Within DFT-PBEsol, La-doped rutile TiO2 with 2 La replacing Ti and 2 interstitial H per 8 formula units (most stable of the configurations tested, unstressed P1 structure, axes as in ideal rutile with a ≤ b) (remark: the same calculation in r2SCAN+rVV10 missed its lab check; the rutile cell is probably only metastable; the rutile cell is partly reconstructed; functionals disagree on whether it's polar; the cell is polar, so this may be a frozen ferroelectric's response; undoped rutile TiO2 comes out much too soft) is found to have a soft phonon frequency for polarization along a of 143 1/cm, a frequency of the b-polarised soft phonon of 133 1/cm, a soft-mode frequency (E ∥ c) of 231 1/cm, a proportion of the ionic dielectric response along a arising from the soft phonon of 0.12, a soft-mode dielectric strength normalised to the sum over all polar phonons (E ∥ b) of 0.10 and a soft-mode fraction of the ionic dielectric constant along c of 0.11.

the perovskite compound KNbO3 ((001)-oriented film under -2% biaxial strain, space group P4mm, pseudocubic setting with a ≤ b) was studied in DFT (LDA) (remark: the same calculation in r2SCAN+rVV10 missed its lab check; the cell is polar, so this may be a frozen ferroelectric's response; r2SCAN+rVV10 missed a lab check of how strain shifts anatase's soft mode), where its soft phonon frequency for polarization along a equals 117 1/cm, its frequency of the b-polarised soft phonon equals 117 1/cm, its soft-mode frequency (E ∥ c) equals 187 1/cm, its proportion of the ionic dielectric response along a arising from the soft phonon equals 0.93, its soft-mode dielectric strength normalised to the sum over all polar phonons (E ∥ b) equals 0.93 and its soft-mode fraction of the ionic dielectric constant along c equals 0.11.

the perovskite compound LaAlO3 (stress-free, space group Imma, pseudocubic axes a ≤ b ≤ c) was studied in r²SCAN+rVV10 (remark: this method missed its lab check; its symmetry isn't settled), where its soft phonon frequency for polarization along a equals 178 1/cm, its frequency of the b-polarised soft phonon equals 173 1/cm, its soft-mode frequency (E ∥ c) equals 173 1/cm, its proportion of the ionic dielectric response along a arising from the soft phonon equals 0.79, its soft-mode dielectric strength normalised to the sum over all polar phonons (E ∥ b) equals 0.43 and its soft-mode fraction of the ionic dielectric constant along c equals 0.42.

a (001) superlattice of perovskite SrTiO3 and CaTiO3 (1 and 1 cation planes in turn, stress-free, space group Pmc21, pseudocubic axes a ≤ b) was studied in r²SCAN+rVV10 (remark: this method missed its lab check; the cell is polar, so this may be a frozen ferroelectric's response; omits the quantum motion that keeps real SrTiO3 non-polar), where its soft phonon frequency for polarization along a equals 100 1/cm, its frequency of the b-polarised soft phonon equals 100 1/cm, its soft-mode frequency (E ∥ c) equals 78 1/cm, its proportion of the ionic dielectric response along a arising from the soft phonon equals 0.35, its soft-mode dielectric strength normalised to the sum over all polar phonons (E ∥ b) equals 0.35 and its soft-mode fraction of the ionic dielectric constant along c equals 0.90.

(Be + Ta)-doped rutile TiO2 (8-f.u. cell, Ti sites substituted with 1 Be and 2 Ta) (most stable ordering identified (Cm), optimized at zero stress, undistorted rutile axes labeled so that a ≤ b) was studied in DFT-PBEsol (remark: the same calculation in r2SCAN+rVV10 missed its lab check; the rutile cell is partly reconstructed; the cell is polar, so this may be a frozen ferroelectric's response; undoped rutile TiO2 comes out much too soft), where its soft phonon frequency for polarization along a equals 129 1/cm, its frequency of the b-polarised soft phonon equals 93 1/cm, its soft-mode frequency (E ∥ c) equals 132 1/cm, its proportion of the ionic dielectric response along a arising from the soft phonon equals 0.15, its soft-mode dielectric strength normalised to the sum over all polar phonons (E ∥ b) equals 0.24 and its soft-mode fraction of the ionic dielectric constant along c equals 0.11.

perovskite CaTiO3 with 2 substitutional Ta_Ti and 1 V_Ca in 8 formula units (minimum-energy configuration among those sampled, fully optimized, P1 symmetry, a ≤ b ≤ c in pseudocubic notation) was studied in DFT (LDA) (remark: the same calculation in r2SCAN+rVV10 missed its lab check; the cell is polar, so this may be a frozen ferroelectric's response), where its soft phonon frequency for polarization along a equals 99 1/cm, its frequency of the b-polarised soft phonon equals 118 1/cm, its soft-mode frequency (E ∥ c) equals 219 1/cm, its proportion of the ionic dielectric response along a arising from the soft phonon equals 0.15, its soft-mode dielectric strength normalised to the sum over all polar phonons (E ∥ b) equals 0.23 and its soft-mode fraction of the ionic dielectric constant along c equals 0.20.

(Mg + W)-doped rutile TiO2 (8-f.u. cell, Ti sites substituted with 1 Mg and 1 W) (most stable of the configurations tested, unstressed P1 structure, axes as in ideal rutile with a ≤ b) was studied in DFT-PBEsol (remark: the same calculation in r2SCAN+rVV10 missed its lab check; the cell is polar, so this may be a frozen ferroelectric's response; undoped rutile TiO2 comes out much too soft), where its soft phonon frequency for polarization along a equals 92 1/cm, its frequency of the b-polarised soft phonon equals 92 1/cm, its soft-mode frequency (E ∥ c) equals 112 1/cm, its proportion of the ionic dielectric response along a arising from the soft phonon equals 0.14, its soft-mode dielectric strength normalised to the sum over all polar phonons (E ∥ b) equals 0.17 and its soft-mode fraction of the ionic dielectric constant along c equals 0.42.

a SrTiO3–CaHfO3 perovskite superlattice with (001) orientation (1 and 1 cation planes in turn, stress-free, space group Pc, pseudocubic axes a ≤ b) was studied in DFT (LDA) (remark: the same calculation in r2SCAN+rVV10 missed its lab check; the cell is polar, so this may be a frozen ferroelectric's response; omits the quantum motion that keeps real SrTiO3 non-polar), where its soft phonon frequency for polarization along a equals 65 1/cm, its frequency of the b-polarised soft phonon equals 65 1/cm, its soft-mode frequency (E ∥ c) equals 65 1/cm, its proportion of the ionic dielectric response along a arising from the soft phonon equals 0.13, its soft-mode dielectric strength normalised to the sum over all polar phonons (E ∥ b) equals 0.13 and its soft-mode fraction of the ionic dielectric constant along c equals 0.46.

a rutile TiO2 supercell (8 formula units) containing 1 oxygen vacancy and 2 Y substituting for Ti (lowest-energy config. found, (110) film strained to match RuO2, s.g. Cm, ideal rutile axes a ≤ b) was studied in r²SCAN+rVV10 (remark: this method missed its lab check; the rutile cell is partly reconstructed; for one orientation of the dopants; the cell is polar, so this may be a frozen ferroelectric's response; r2SCAN+rVV10 missed a lab check of how strain shifts anatase's soft mode; undoped rutile TiO2 comes out much too soft), where its soft phonon frequency for polarization along a equals 146 1/cm, its frequency of the b-polarised soft phonon equals 134 1/cm, its soft-mode frequency (E ∥ c) equals 71 1/cm, its proportion of the ionic dielectric response along a arising from the soft phonon equals 0.18, its soft-mode dielectric strength normalised to the sum over all polar phonons (E ∥ b) equals 0.20 and its soft-mode fraction of the ionic dielectric constant along c equals 0.25.

Within r²SCAN+rVV10, (Y, Al) co-substituted perovskite SrTiO3 (2 Y on Sr sites and 2 Al on Ti sites per 8 formula units) (SQS, no configurational averaging, zero stress, space group: P1, pseudocubic axes: a ≤ b ≤ c) (remark: this method missed its lab check; the cell is polar, so this may be a frozen ferroelectric's response; omits the quantum motion that keeps real SrTiO3 non-polar) is found to have a soft phonon frequency for polarization along a of 115 1/cm, a frequency of the b-polarised soft phonon of 67 1/cm, a soft-mode frequency (E ∥ c) of 76 1/cm, a proportion of the ionic dielectric response along a arising from the soft phonon of 0.19, a soft-mode dielectric strength normalised to the sum over all polar phonons (E ∥ b) of 0.20 and a soft-mode fraction of the ionic dielectric constant along c of 0.14.

Within DFT (LDA), (Na, F) co-substituted perovskite SrTiO3 (1 Na on Sr sites and 1 F on O sites per 8 formula units) (minimum-energy configuration among those sampled, fully optimized, Cm symmetry, a ≤ b ≤ c in pseudocubic notation) (remark: the same calculation in r2SCAN+rVV10 missed its lab check; the cell is polar, so this may be a frozen ferroelectric's response; omits the quantum motion that keeps real SrTiO3 non-polar) is found to have a soft phonon frequency for polarization along a of 47 1/cm, a frequency of the b-polarised soft phonon of 38 1/cm, a soft-mode frequency (E ∥ c) of 38 1/cm, a proportion of the ionic dielectric response along a arising from the soft phonon of 0.94, a soft-mode dielectric strength normalised to the sum over all polar phonons (E ∥ b) of 0.15 and a soft-mode fraction of the ionic dielectric constant along c of 0.15.

the rutile phase of TiO2 ((100) film strained 25% of the way to the lattice of WO2, space group C2, the ideal rutile cell's axes) was studied in DFT-PBEsol (remark: the same calculation in r2SCAN+rVV10 missed its lab check; its symmetry isn't settled; r2SCAN+rVV10 missed a lab check of how strain shifts anatase's soft mode; undoped rutile TiO2 comes out much too soft), where its soft phonon frequency for polarization along a equals 120 1/cm, its frequency of the b-polarised soft phonon equals 98 1/cm, its soft-mode frequency (E ∥ c) equals 105 1/cm, its proportion of the ionic dielectric response along a arising from the soft phonon equals 0.92, its soft-mode dielectric strength normalised to the sum over all polar phonons (E ∥ b) equals 0.21 and its soft-mode fraction of the ionic dielectric constant along c equals 1.

Within DFT-PBEsol, Sr3Ti2O7 in the Ruddlesden-Popper structure with 1 substitutional Hf on the Ti sublattice per 2-formula-unit cell (stress-free, space group C2, the ideal Ruddlesden-Popper cell's axes a ≤ b) (remark: the same calculation in r2SCAN+rVV10 missed its lab check; the cell is polar, so this may be a frozen ferroelectric's response; its symmetry isn't settled) is found to have a soft phonon frequency for polarization along a of 17 1/cm, a frequency of the b-polarised soft phonon of 17 1/cm, a soft-mode frequency (E ∥ c) of 207 1/cm, a proportion of the ionic dielectric response along a arising from the soft phonon of 0.19, a soft-mode dielectric strength normalised to the sum over all polar phonons (E ∥ b) of 0.27 and a soft-mode fraction of the ionic dielectric constant along c of 0.26.

(Mg, La) co-substituted perovskite CaTiO3 (1 Mg on Ti sites and 2 La on Ca sites per 8 formula units) (minimum-energy configuration among those sampled, fully optimized, P1 symmetry, a ≤ b ≤ c in pseudocubic notation) was studied in DFT (LDA) (remark: the same calculation in r2SCAN+rVV10 missed its lab check; the perovskite cell's tilts and polarity may come from its cation order; functionals disagree on how polar it is; the cell is polar, so this may be a frozen ferroelectric's response), where its soft phonon frequency for polarization along a equals 95 1/cm, its frequency of the b-polarised soft phonon equals 86 1/cm, its soft-mode frequency (E ∥ c) equals 142 1/cm, its proportion of the ionic dielectric response along a arising from the soft phonon equals 0.11, its soft-mode dielectric strength normalised to the sum over all polar phonons (E ∥ b) equals 0.35 and its soft-mode fraction of the ionic dielectric constant along c equals 0.25.

a rutile TiO2 supercell (12 formula units) containing 1 oxygen vacancy and 2 In substituting for Ti (zero-stress geometry in Pm, lowest-energy atomic arrangement found, directions of the perfect rutile cell, taking a ≤ b) was studied in r²SCAN+rVV10 (remark: this method missed its lab check; the rutile cell can't hold a distortion that may lower it; the cell is polar, so this may be a frozen ferroelectric's response; undoped rutile TiO2 comes out much too soft), where its soft phonon frequency for polarization along a equals 200 1/cm, its frequency of the b-polarised soft phonon equals 200 1/cm, its soft-mode frequency (E ∥ c) equals 73 1/cm, its proportion of the ionic dielectric response along a arising from the soft phonon equals 0.15, its soft-mode dielectric strength normalised to the sum over all polar phonons (E ∥ b) equals 0.15 and its soft-mode fraction of the ionic dielectric constant along c equals 0.32.

Within DFT-PBEsol, SrTiO3 (perovskite, 8 f.u.) with 1 Sc-for-Ti and 1 Ta-for-Ti substitutions (minimum-energy configuration among those sampled, fully optimized, P1 symmetry, a ≤ b ≤ c in pseudocubic notation) (remark: the same calculation in r2SCAN+rVV10 missed its lab check; functionals give different space groups; the cell is polar, so this may be a frozen ferroelectric's response; omits the quantum motion that keeps real SrTiO3 non-polar) is found to have a soft phonon frequency for polarization along a of 38 1/cm, a frequency of the b-polarised soft phonon of 38 1/cm, a soft-mode frequency (E ∥ c) of 128 1/cm, a proportion of the ionic dielectric response along a arising from the soft phonon of 0.20, a soft-mode dielectric strength normalised to the sum over all polar phonons (E ∥ b) of 0.18 and a soft-mode fraction of the ionic dielectric constant along c of 0.12.